Calculated properties

We ran r²SCAN on an O atom (bonded to 4 In at 2.12 to 2.24 Å) in In-Zn-O in the amorphous phase (In:Zn at. ratio 5:1) (defect-free, melt-quenched sample 5) (remark: such values missed their lab check; a learned potential made the glass) and found that its ¹⁷O quadrupole coupling constant (C_Q) is 2.46 MHz and its electric field gradient asymmetry parameter is 0.72.

We ran rev-vdW-DF2 on the reaction Ru(dmbd)(CO)3* → Ru(CH3C(CH2)C(CH2)CH2)(CO)3* + H* on Al-terminated RuAl(100) precovered with 22.3 Ru per nm² (1.61 nm² cell, dmbd: 2,3-dimethylbutadiene) (remark: this method missed its lab check on clean surfaces' barriers; the search may have missed a lower arrangement of the layer) and found that its transition-state energy relative to the gas-phase reactant is -5.16 eV.

We ran HSE06 on F on O's site next to Lu on Hf's site in monoclinic HfO2 (P21/c) (in its lowest form at each charge) (remark: the supercell may bias an open shell's anisotropy; not checked against measurements) and found that its P_min (q = +1, E_F at VBM), lowest principal value of the elastic dipole tensor P_ij (P > 0 for expansion) is 4.8 eV, its intermediate principal component of the defect elastic dipole in charge state +1, Fermi energy at the valence-band maximum, positive for a defect that expands the host is 7.5 eV and its largest elastic dipole eigenvalue at charge +1, Fermi energy at the valence-band maximum (positive if the lattice expands) is 8.3 eV.

When the etch step *OH + *OH → *O + H2O(g) (H2O forming from OH and a neighbouring OH; once the site has reacted with 2 HF) on pristine rutile SnO2(110) (cell area 1.29 nm²) is calculated with rev-vdW-DF2//r²SCAN+rVV10 (remark: not checked against measurements; a better way to the gas may need less; sensitive to the slab's thickness), the E_des of the gaseous product is 1.97 eV.

When a bilayer of GaSe-type Ga2SeTe (Te-Ga-Ga-Se from the bottom) on ZrSe2 in AbC AccA stacking (sites lettered from the bottom, anions in capitals, strained to a common lattice) is calculated with rev-vdW-DF2 with spin-orbit coupling (remark: not checked against measurements; rough, as the gap is nearly or fully closed; a negative gap means that bands overlap), the calculated band gap is -0.29 eV.

We ran transition-state theory on r²SCAN+rVV10 on a single Zr atom adsorbed at an A-type, square-microfaceted step of Os(0001) (remark: this method missed its lab check on barriers) and found that its terrace hopping rate per path at 25 °C is 690000 s⁻¹, its terrace hopping rate per path at 100 °C is 1.4e+07 s⁻¹, its terrace hopping rate per path at 250 °C is 4.6e+08 s⁻¹ and its terrace hopping rate per path at 400 °C is 3.2e+09 s⁻¹.

When a missing C atom near the SiO2/4H-SiC(1-100) interface (d = 0.2 Å into 4H-SiC (interface 1), bonds to 1 O + 3 Si) is calculated with HSE06 (remark: one site in one model; one charge is only metastable; the defect moves or rebonds away from this site; its rebonding leaves an atom further out short of a bond; not converged with the cell's size; this method missed its lab check), the (-1/-2) charge transition level above the a-SiO2 VBM is 5.90 eV and the E_c − E(-1/-2), amorphous SiO2 is 1.57 eV.

When interstitial O near the Al2SiO5/GaN(0001) interface (1.3 Å deep in amorphous Al2SiO5, from the N-face GaN(000-1) interface (no. 2), bonded to 2 Al and 1 Si (charge +2) or to 3 Al (charge -2)) is calculated with HSE06 (remark: one site in one model; its depth differs with its charge; this method missed its lab check), the isotropic O-17 hyperfine coupling constant of the atom with the largest spin density, charge state -1 is -53.5 MHz.

We ran r²SCAN on an O vacancy with added 2 H near the interface of Hf0.5Zr0.5O2/SiO2 on Si(001) (interface 2, first SiO2/Hf0.5Zr0.5O2 contact, 0.1 Å inside a-Hf0.5Zr0.5O2) (remark: one site in one model; the defect moves or rebonds away from this site; includes a wider rearrangement of the stack; a lower state of another sort isn't counted; a lower structure may be missing; not checked against measurements) and found that its total binding energy with respect to 2 isolated H atoms (positive = stable), with the charge state held at +2 is 4.75 eV, its E_b relative to 2 isolated H atoms (E_b > 0 if bound), E_F at the valence band maximum of Si is 4.77 eV and its energy released on binding 2 free H atoms, E_F at mid-gap of Si is 5.53 eV.

When ZrN (Fm-3m) ((111)[1-10] shear loading, all other σ_ij = 0) is calculated with r²SCAN (remark: not checked against measurements), the γ_eng at τ_peak is 24.5 %.

We ran PBEsol on TaAl3 (I4/mmm) (D022 structure, under a constant hydrostatic tension of 2 GPa, in tension along [001], other stresses relaxed, stress and strain counted from the hydrostatic state) and found that its true tensile stress σ at ε = 1% is 2.55 GPa, its true tensile stress σ at ε = 2.5% is 6.19 GPa, its true tensile stress σ at ε = 5% is 11.7 GPa, its true tensile stress σ at ε = 7.5% is 16.4 GPa, its true tensile stress σ at ε = 10% is 20.4 GPa and its true tensile stress σ at ε = 12.5% is 23.5 GPa.

We ran HSE06 on wurtzite AlN co-doped with In (16.7% of cation sites) and La (16.7% of cation sites) (unstressed, disorder represented by a single Al32In8La8N48 quasirandom cell) and found that its c-axis longitudinal acoustic velocity with piezoelectric stiffening is 7.79 km/s.

When an O atom (bonded to 3 Ga at 1.87 to 1.88 Å) in In-Ga-O in the amorphous phase (In:Ga at. ratio 1:5) (defect-free, melt-quenched sample 4) is calculated with r²SCAN (remark: such values missed their lab check; a learned potential made the glass), the ¹⁷O quadrupole coupling constant (C_Q) is 6.55 MHz and the electric field gradient asymmetry parameter is 0.27.

We ran HSE06 on a Si_Hf-Y_Hf pair in hafnon (HfSiO4) (charge 0, spin 1/2, about Cs symmetry, nucleus: Si with 5 O at 1.72 to 1.83 Å and 1 Si at 2.51 Å, part of the defect, 2.72 Å from the atom with the most spin) (remark: a lower, rearranged state exists) and found that its Voronoi spin population of the atom is -0.002 electrons.

When the reaction HfCp2(NH)Cl2* → Hf(HCl)Cp2NCl* on Hf/N-terminated HfN(100) is calculated with optB88-vdW//rev-vdW-DF2 (remark: the same calculation in rev-vdW-DF2 missed its lab check; the path's real top is probably higher; probably too high; only an estimate, as no saddle converged), the reaction barrier measured from the adsorbed reactant is 3.21 eV.

We ran r²SCAN+rVV10 on rock salt AlN with B on 4.17% of the cation sites and Gd on 4.17% of the cation sites (stress-free, one quasi-random Al44B2Gd2N48 cell) (remark: the same calculation in HSE06 missed its lab check; 4f levels left out) and found that its calculated band gap (counting any defect levels) is 3.83 eV.

When the reaction Ni* + 2 F* + 2 HCOOH(g) → Ni vacancy + Ni(HCOO)2(g) + 2 HF(g) at a top Ni atom (originally bonded to 5 F) on (110) surface of NiF2 (1.20 nm² supercell) is calculated with rev-vdW-DF2//r²SCAN+rVV10 (remark: r2SCAN+rVV10 missed its lab check on which materials etch; another spin state is close in energy), the energy of the overall reaction per atom removed is 3.62 eV.

When a Sr_Sc center in ScAl7N8 (Cm) (alloy with ordered site occupancies) is calculated with r²SCAN with HSE06 band edges (remark: a further charge may be stable; this method missed its lab check), the upper limit of the stable charge-state range is 1 e and the lower end of the stable charge-state range is -1 e.

We ran binary-encounter-Bethe (BEB) theory on G0W0 levels//ωB97X-D3(BJ) on gaseous InH2(OiPr) (name: dihydrido(isopropoxo)indium) (remark: this method missed its lab check) and found that its peak electron-impact total ionization cross section (TICS) is 16.0 Å².

When one impact of a neutral 35 eV Ar atom on rearranged amorphous Si3N4 with F and NH (perpendicular incidence, impact site 0.1 Å from the centre of the largest hollow among the top atoms, path missing H (1.7 Å below the top) by 0.24 Å and N (2.5 Å below the top) by 0.37 Å, slab temperature 0 K, depth origin at the host's highest atom, increasing downward) is calculated with r²SCAN molecular dynamics (remark: one trajectory, not a mean; a learned potential made the glass), the shortest projectile–atom distance in the 32.4 fs snapshot is 2.29 angstrom, the shortest projectile–atom distance in the 44.7 fs snapshot is 2.43 angstrom, the shortest projectile–atom distance in the 80.7 fs snapshot is 2.27 angstrom, the shortest projectile–atom distance in the 142.8 fs snapshot is 2.14 angstrom, the shortest projectile–atom distance in the 193.9 fs snapshot is 2.74 angstrom and the shortest projectile–atom distance in the 227.1 fs snapshot is 3.60 angstrom.

We ran DD-r²SCAN on a Sc_Mg-Vac_O pair in MgO (most stable configuration of each charge state) (remark: the pair may not be bound; the supercell may bias an open shell's anisotropy; not checked against measurements) and found that its P_min (q = +2, E_F at VBM), lowest principal value of the elastic dipole tensor P_ij (P > 0 for expansion) is 8.9 eV, its intermediate principal component of the defect elastic dipole in charge state +2, Fermi energy at the valence-band maximum, positive for a defect that expands the host is 9.7 eV and its largest elastic dipole eigenvalue at charge +2, Fermi energy at the valence-band maximum (positive if the lattice expands) is 9.7 eV.

We ran r²SCAN+rVV10 on HfO2 in the monoclinic P21/c phase, anion-doped with Se on 6.25% of anion sites (no applied stress or strain, modeled with a Hf32O60Se4 cell) and found that its average bond distance of Se to its bonded neighbors is 2.690 angstrom.

We ran rev-vdW-DF2 on the reaction cyclo[C(CH2)CCHCHCH]* → cyclo[CCCHCHCH]* + CH2* on Si-terminated ZrSi2(021) (axes c < a < b) (remark: not checked against measurements) and found that its reaction energy E_rxn, non-interacting separate adsorbates is 0.23 eV.

When the reaction in water of the H2PO4⁻ anion with the silicon nitride model compound Si(NHSiH3)2(NH2)-NH2 to break the Si–N bond (plus 3 explicit H2O, etchant conc. 1 M, proceeding associatively) is calculated with PBE0-D3(BJ)/SMD//B3LYP-D4 (remark: this method missed its lab check; ωB97M-V's Si-N barriers are far below those from measured etch rates), the largest free energy barrier at 25 °C measured from the reactants or any preceding minimum is 31.2 kJ/mol and the per-bond log10 TST rate (rate in s⁻¹) for 1 M etchant at T = 25 °C is 7.3.

We ran r²SCAN molecular dynamics on the recoil ejection of N from the surface of GaN(0001), with three F for every four top Ga atoms (kick along the outward normal to the N atom, which has 4 N-Ga bonds to the surface and lies 2.34 Å below the highest atom, 1.05 nm² cell at 0 K, one trajectory after a recoil of 11.44 eV) and found that its maximum force opposing ejection of the N atom is 6.41 eV/Å, its height gained by the nitrogen atom at the force maximum is 1.43 angstrom, its zenith angle of the direction of travel as the ejected N clears the surface is 34 degrees, its in-plane E_k of the N recoil as it escapes the surface is 0.27 eV, its kinetic energy of the substrate when N clears the surface is 1.36 eV and its maximum atomic displacement in the slab as the N atom clears the surface is 1.57 angstrom.

We ran r²SCAN on an O atom (bonded to 4 In; 2.95 Å from the defect) at an O vacancy holding two H (charge +2; as one H on metal and a hydroxyl; the missing O was bonded to 2 In and 2 Zn; nearest metals Zn at 1.9 Å, In at 2.1 Å, Zn at 2.6 Å, In at 3.0 Å and In at 3.6 Å) in In-Zn-O in the amorphous phase (In:Zn at. ratio 1:1) (remark: such values missed their lab check; a learned potential made the glass; the sign means little, as η is near 1) and found that its ¹⁷O quadrupole coupling constant (C_Q) is -1.96 MHz and its electric field gradient asymmetry parameter is 0.98.

When a free-standing (101) film of 8 cation layers cut from polar orthorhombic (Pca21) Hf0.5Zr0.5O2 (polar axis c, Hf and Zr in alternate planes, with 3 HF taken up on each face per 37 Å² cell) is calculated with r²SCAN+rVV10 (remark: not checked against measurements; it may have no barrier to the lower form; only metastable), the percentage change from bulk in the separation of cation layers 7 and 8 (labelled from the positively polarised face) is 0.9 %.

When Er on Mo's site in 3R-MoS2 (R3m) is calculated with DD-RSH-CAM + a hydrogenic model with r²SCAN's band mass (remark: the carriers may be the host's own; this method missed its lab check; 4f levels left out), the acceptor ionization energy (0/−1) is 0.08 eV and the trap depth E_c − E_t (0/−1) is 1.24 eV.

When an Al_Ti-H_i pair in rutile (TiO2) (charge +1, spin 1/2, about C1 symmetry, nucleus: O with 3 Ti at 1.90 to 2.12 Å, 2.73 Å from the atom with the most spin) is calculated with r²SCAN on HSE06 geometries (remark: the sign means little, as η is near 1), the ¹⁷O NQCC is -1.36 MHz.

We ran optB88-vdW//rev-vdW-DF2 on the reaction Al(CH3)2Cl* → Al(CH3)Cl* + CH3* on Al-terminated Al3Ti(110) precovered with 3.6 CH3CH(CH3)O per nm² (supercell area of 1.4 nm²) (remark: the same calculation in rev-vdW-DF2 missed its lab check on clean surfaces' barriers; the layer rearranges into a higher form than its reference, and a lower one may exist; an adsorbed state may be short-lived; no saddle, and the path may rise further) and found that its energy barrier of the proposed pathway from the adsorbed reactant is 0.52 eV.

We ran RPBE//rev-vdW-DF2 on rhodium(ethylcyclopentadienyl)(cyclo-CCH2CH2CHCHCH2CH2CH) adsorbate on the Rh(100) surface (remark: the same calculation in rev-vdW-DF2 missed its lab check; an adsorbate's ring lies on the surface, and has nearly left its metal; some starts fell apart, so it may be short-lived) and found that its formation energy referenced to solid Rh and gas-phase CH4 and H2 is 17.01 eV.

We ran PBEsol on the open [11-2] step on the (111) surface of Pt (Fm-3m) (non-reconstructed (243) vicinal slab, 1 ML step height, 8.3 Å terrace width) (remark: the same calculation in r2SCAN+rVV10 missed its lab check) and found that its formation energy per step-edge period is 801 meV and its ledge energy per unit length is 167.0 meV/Å.